| compound | space group | method | volume [Å³ per atom] |
|---|---|---|---|
| Mg2LaSbO6 | R3 | r2SCAN meta-GGA | 12.1 |